First-principles data

We ran DFT-r2SCAN on a Zn atom (bonded to 4 O; to 5 O without the defect; 3.11 Å from the defect) at interstitial H (charge -1; as a hydroxyl; nearest metals Ga at 2.3 Å, Zn at 2.4 Å, In at 2.9 Å, Zn at 3.1 Å and In at 3.3 Å) in a-In–Ga–Zn–O with cation ratio In:Ga:Zn = 2:1:2 (remark: not checked against measurements; a learned potential made the glass; the structure isn't a minimum in HSE06; metals trap two of the electrons, and in HSE06 such forms are almost never as stable as charge +1; includes a lasting rearrangement of the glass; without the cell's charged background, about 0.2 eV higher per unit of positive charge; with the core hole its sign may differ) and found that its initial-state contribution to the Zn 1s binding energy shift from the average over Zn atoms in the defect-free film is 0.15 eV and its change in the atom's initial-state Zn 1s binding energy on introducing the defect is 0.37 eV.
When Se on As's site next to interstitial H in zinc-blende GaAs (F-43m) (in its lowest form at each charge) is calculated with DFT-r2SCAN, the defect relaxation volume for q = 0 is 7.6 Å^3, the formation energy sensitivity to equibiaxial tensile strain in the (001) plane for the defect with charge 0, ∂E_form/∂ε is -39 meV/%, the strain sensitivity of the defect formation energy under [110] uniaxial tensile stress, signed minimum over orientations (q = 0) is -26 meV/% and the strain derivative of the defect formation energy for uniaxial stress along [110] (tensile strain positive), charge state 0, maximum over defect orientations is -13 meV/%.
We ran PBEsol on HSE06 geometries on a Tc-for-Ti substitution (Tc_Ti) in rutile (O2Ti) (charge 0, spin 3/2, about D2h symmetry, nucleus: Ti with 6 O at 1.93 to 2.00 Å, 3.57 Å from the atom with the most spin, mean of 4 alike) (remark: not checked against measurements) and found that its ⁴⁷Ti quadrupolar coupling constant is -16.5 MHz.
We ran harmonic transition-state theory on r2SCAN+rVV10//rev-vdW-DF2 on the reaction Ru(EtCp)(dmpd)* + O* → Ru(dmpd)* + cyclo[C(CH2CH3)(O)CHCHCHCH]* on Ru(10-15) precovered with 5.9 O per nm² (1.69 nm² cell, dmpd: 2,4-dimethylpentadienyl) (remark: the same calculation in rev-vdW-DF2 missed its lab check on clean surfaces' barriers; the layer rearranges into a higher form than its reference, and a lower one may exist; the barrier may be far too high, as the path may not begin at the reactant's lowest pose; the search may have missed a lower arrangement of the layer; the barrier may be too low, as DFT didn't follow the whole path; DFT didn't follow the whole path; the saddle is mainly another motion than the bond's breaking; may be too fast, as any rise to the separated fragments isn't counted) and found that its base-10 logarithm of the per-site forward rate constant in s⁻¹ at 200 °C and unit coverages is -25.6, its base-10 logarithm of the per-site forward rate constant in s⁻¹ at 300 °C and unit coverages is -18.9 and its base-10 logarithm of the per-site forward rate constant in s⁻¹ at 400 °C and unit coverages is -14.3.